r²SCAN gives solute Mo atoms in orthorhombic ZrSi₂ (zirconium disilicide) in Cmcm, orthorhombic (element-rich limits at μi = μi(pure element) or where a vacancy formation energy reaches zero, other compounds neglected) (remark: not checked against measurements) an activation energy for interstitial diffusion at equilibrium under Zr-rich conditions, referenced to the most stable site of 3.52 eV and an activation energy for interstitial diffusion at equilibrium under Si-rich conditions, referenced to the most stable site of 4.20 eV. rev-vdW-DF2 predicts that an ordered monolayer of the phosphonic acid C6H7O3P (R-PO(OH)2 → RPO3H* + H*, R = phenyl, H* on a surface anion) on uncoated rutile-phase GeO₂(110) (3.74 molecules/nm², 2 per cell) (remark: this kind of calculation missed its lab check; sensitive to the slab's thickness; a proton has passed between the heads, so the equation gives their average form) has a molecular layer thickness, taken as the vertical distance from the uncoated surface's top atom to the layer's top atom, H not counted of 5.5 Å. GGA-PBEsol predicts that the band of the rock of CH3 bonded to three Ru (the lower in wavenumber of 2 such; one mode per cell) at the reacting site after the step AlMe2(OiPr) → AlMe(OiPr)* + Me* on bare Ru(0001) surface (computational cell 1.0 nm² in area) (remark: not checked against measurements; the product may have lower forms) has an out-of-plane IR intensity per cell of 0.0 km/mol. LAK on r2SCAN geometries predicts that P6_3mc InN with a substitutional Ge_In concentration of 8.9×10²⁰ cm⁻³ (2.78% of In sites) (non-SOC calculation, ordered array of neutral impurities, host at its undoped r2SCAN lattice constants) (remark: not checked against measurements) has a doping-induced valence band edge shift (aligned at the host cores) of -0.026 eV, a remaining spectral weight at the top of the valence band of 93 %, a Ge share of the VB edge of 0.1 %, a doping-induced conduction band edge shift (aligned at the host cores) of -0.080 eV, a CBM spectral weight of 98 % and a Ge-projected weight of the conduction-band edge of 1.4 %. HSE06 ΔSCF on r2SCAN geometries gives the metal atom (of those within 4 Å) whose 1s level changes most at an O vacancy (charge +2) in am-Ga₂O₃ (remark: not checked against measurements; a learned potential made the glass; some sites aren't minima in HSE06; some sites include a lasting rearrangement of the glass) a 1σ width of the Ga 2p core-level shift (CLS) distribution for the 39 sites where that species is Ga of 0.41 eV. HSE06-D3(BJ)//r2SCAN+rVV10 with a CCSD(T) cluster correction predicts that the reaction O-H* + SiH3Cl → O-SiH3* + HCl (first ligand exchange) on amorphous SiO₂ with a surface OH density of 4.1 nm⁻² (simulation box cross-sectional area: 1.45 nm2) (remark: not checked against measurements; one patch of a glass that a learned potential made) has a reactant Ead (negative for exothermic adsorption) of -0.63 eV, an energy of the separated products relative to the separated reactants of -0.23 eV, an energy change on going from infinitely separated reactants to surface-bound products, before any desorb of -0.63 eV and a volatile by-product desorption energy of 0.40 eV. DD-RSH-CAM predicts that hydrogen at the tellurium position in rhombohedral bismuth telluride in R3̄m, rhombohedral (at the 6c lattice site, which has 3 bismuth and 2 tellurium atoms as neighbours (mean distance 3.36 Å)) (remark: a charge may not be stable; spin-orbit coupling matters here, and is left out; this method missed its lab check) has a (+1/-3) transition level above the valence band of 0.49 eV and a (+1/-3) transition level below the conduction band of 0.20 eV. r2SCAN with HSE06 band edges predicts that a silver interstitial in HfZrO₄ (HZO) in P2₁, monoclinic (ordered alloy) (remark: a lower state may be missing; the carriers may be the host's own; the guest may have taken a host atom's site; such peaks were too low in GaN) has an emission peak energy for radiative hole capture in charge state -1 of 2.62 eV. RPBE on r2SCAN geometries gives Ga interstitial in a-Ti₃₅Al₁₅N₅₀ (largest-void insertion with ionic relaxation, mean of the per-site values) (remark: the same calculation in r2SCAN missed its lab check; a learned potential made the glass; single hops understate the barrier to diffusion) a lowest single-hop migration barrier of 1.07 eV and a solution energy at the transition state of the lowest-barrier hop (bulk Ga reference) of 2.71 eV. r2SCAN-D4/SMD//B3LYP-D4 gives the aqueous cleavage of the Ga-P bond of Ga(OH)2(H2O)-PH2 (a cluster model of GaP) by H3PO4 (1 further explicit water, etchant at 1 mol/L, a path on which the metal first binds the new group) (remark: this method missed its lab check; includes the metal's uptake of water; the metal may hold too few waters) a Gibbs free energy of the reactant complex relative to the separated reactants at 25 °C of -41.0 kJ mol⁻¹, a G_rel of the 1st TS (forming Ga–O bond, 25 °C, zero at separated reactants) of -1.6 kJ mol⁻¹, a Gibbs energy change at 25 °C from the separated reactants to the first intermediate (bond uncleaved, metal bearing a new group other than water) of -47.0 kJ mol⁻¹, a G(TS2, 2 H transfers) − G(separated reactants) at 25 °C of -1.5 kJ mol⁻¹, a Gibbs energy of the 2nd intermediate with respect to the infinitely separated reactants at 25 °C (bond retained, new group other than water coordinated to the metal) of -35.6 kJ mol⁻¹ and a G_rel of the product complex (25 °C, reference: infinitely separated reactants) of -46.5 kJ mol⁻¹. GGA-PBEsol gives the band of the rock of CH3 bonded to Si (mixed with the wag of SiH2 bonded to C and Si; 2 modes per cell) at the reacting site after the step SiH3CH3(g) → SiH2CH3* + H* (at the two atoms of one dimer (bare Si and bare Si)) on clean Si0.5Ge0.5(001)-2×1 (2.5 nm² cell) (remark: not checked against measurements; the product may have lower forms; rough, from few k-points) an in-plane IR intensity per cell (x + y) of 180 km/mol. HSE gives lead at the silicon position in β-silicon nitride (charge -1, spin 1/2, about Cs symmetry, nucleus: Si with 4 N at 1.66 to 1.76 Å, 3.22 Å from the atom with the most spin, mean of 2 alike) (remark: this charge is never the stable one; the isotropic part lacks core polarization) a ²⁹Si isotropic hyperfine coupling constant of 4.43 MHz and an axial component b of the ²⁹Si hyperfine tensor (A∥ = a + 2b) of -1.16 MHz. r2SCAN+rVV10//rev-vdW-DF2 predicts that the reaction HCl* → Cl* + H* on Ni-terminated δ-Ni2Si(100) (axes b < a < c) precovered with 5.7 Cl per nm² (1.05 nm² cell) (remark: the same calculation in rev-vdW-DF2 missed its lab check on clean surfaces' barriers) has a transition-state energy relative to the separately adsorbed products of 0.94 eV. HSE06 ΔSCF on r2SCAN geometries predicts that an O atom (neighbours Zn at 1.88 Å (which has 4 O), Zn at 1.91 Å (4 O), Zn at 1.93 Å (4 O); 2.98 Å from the defect) at an O vacancy (charge 0; the missing O was bonded to 2 In, 1 Ga and 1 Zn; nearest metals In at 2.3 Å, In at 2.4 Å, Zn at 2.5 Å, Ga at 3.0 Å and Zn at 3.2 Å) in amorphous multicomponent oxide with In, Ga and Zn cations in a mole ratio of 2:1:3 (remark: not checked against measurements; a learned potential made the glass) has an O 1s core-level binding energy shift relative to the O average in the defect-free film of -0.75 eV. r2SCAN+rVV10 on rescaled rev-vdW-DF2 geometries predicts that hexagonal MoSi₂(101̄1), Si termination, with H in a subsurface interstitial site (1.4 × 10¹⁴ H atoms/cm², most stable position in the 2.15–4.3 Å depth range) (remark: the same calculation in rev-vdW-DF2 missed its lab check on pure metals) has an absorption energy of H relative to ½ H₂(g) (negative = exothermic) of 1.02 eV and a ΔE vs. H(ads) of 1.57 eV. PW6B95-D3(BJ)//ωB97X-D3(BJ) predicts that the product complex for the gas-phase ligand-exchange reaction WO₂(CH₃)Cl + Al(CH₃)₃ → WO₂(CH₃)₂ + Al(CH₃)₂Cl (singlet spin state) (remark: not checked against measurements) has a H_rel (298 K, separated reactants as zero) of -172.9 kJ mol⁻¹. r2SCAN ΔSCF on r2SCAN+rVV10 geometries gives a Si atom (in H5Si2; bonded to 2 H and Si, and to O of the surface) of reacted Si2H6 (split into H5Si2 (on Hf and O) and H (on Hf)) on clean monoclinic HfO₂(001) slab (surface coverage 0.95 nm⁻²) (remark: its lab check passed, but had no case like this; the surface is metastable, as it has a lower form; other products may be lower) a BE(Si 2p3/2) relative to E_vac of the surface prior to adsorption (single-line experimental calibration) of 107.05 eV. RPBE on r2SCAN geometries predicts that zirconium at the niobium position in cubic NbC (niobium monocarbide) in Fm3̄m, cubic (remark: not checked against measurements; the ideal crystal is unstable in this method) has a solution energy of Zr relative to bulk Zr and bulk Nb of -0.67 eV. RPBE ΔSCF on r2SCAN+rVV10 geometries gives a surface Ta atom (bonded to 10 Ta, and to O and 2 C of the adsorbate; 0.1 Å above the adsorbate-free surface's top heavy atom) beside intact adsorbed acetylacetone (enol) on pristine Ta(110) (surface coverage 0.81 nm⁻²) (remark: its lab check passed, but had no case like this) an EB(Ta 4f7/2) (EF = 0, calibrated to one experimental line) of 22.31 eV and a ΔEB(Ta 4f7/2) relative to the substrate line of 0.74 eV. PBEsol on HSE06 geometries predicts that a complex of tellurium on a lattice site and boron on a lattice site in diamond cubic silicon (charge 0, spin 1/2, about Cs symmetry, nucleus: B with 3 Si at 2.07 Å and 1 Te at 2.40 Å, part of the defect, 4.24 Å from the atom with the most spin) (remark: the cell is far too small for this state; sensitive to the k-mesh) has an isotropic ¹¹B hyperfine coupling constant of 2.34 MHz, a ¹¹B anisotropic hyperfine constant b (A∥ = a + 2b) of 2.20 MHz, a ¹¹B nuclear quadrupole coupling eQV_zz/h of 2.27 MHz and a ∫(ρ↑ − ρ↓) dV over the atom's Voronoi cell of 0.041 electrons. HSE06 (partly with r2SCAN force constants) + T-matrix and Boltzmann transport predicts that As on O's site in alpha-Al2O3 in R-3c (neutral, 1 unpaired electron, averaged over directions) (remark: the same calculation in r2SCAN missed its lab check; leaves out scattering by the defect's spin or reorientation) has a κL at 300 K with 1 × 10¹⁷ defects/cm³ of 37.3 W/(m·K), a kL (300 K, defect conc. 1e18 cm⁻³) of 37.0 W/(m·K), a 300 K lattice thermal conductivity at a defect density of 1E19 cm-3 of 34.8 W/(m·K), a κph (T = 300 K, N_def = 1 × 10²⁰ cm⁻³) of 24.8 W/(m·K) and a κL at 300 K with 1 × 10²¹ defects/cm³ of 11.2 W/(m·K). r2SCAN+rVV10 gives the reaction AlMe* → Al* + Me* (further dissociation; following AlMe3 → AlMe2* + Me* and then AlMe2* → AlMe* + Me*; the grafted Al is bonded to four W of the surface) on W(110) clean surface (slab model with a 1.13 nm² lateral cell) a Bader charge of the reacting W atom at the transition state of -0.09 e, a Bader charge of the reacting Al atom at the transition state of 0.97 e and a Bader charge of the reacting C atom at the transition state of -0.61 e. rev-vdW-DF2 predicts that adsorbed HCHO on ε-TaN(101̄1) (N termination) has a change in zero-point energy upon adsorption of 0.08 eV, a net QTAIM charge on the adsorbate of -1.02 e, a ΔΦ_ads at an area of 1.12 nm² per adsorbate of -0.01 eV and an ω_max of the adsorbate (harmonic) of 2999 cm⁻¹. optB86b-vdW on r2SCAN geometries predicts that solute Sc atoms in hexagonal HfB₂ (hafnium diboride) in P6/mmm, hexagonal (element-rich limits at μi = μi(pure element) or where a vacancy formation energy reaches zero, other compounds neglected) (remark: the same calculation in r2SCAN missed its lab check; may not be converged with the cell's size; this route is in doubt) has a Hf-rich equilibrium activation enthalpy of diffusion via V_Hf, with its most stable site as the zero of energy of 11.29 eV and a Q (V_Hf mechanism, equilibrium, B-rich, from the most stable site) of 8.17 eV.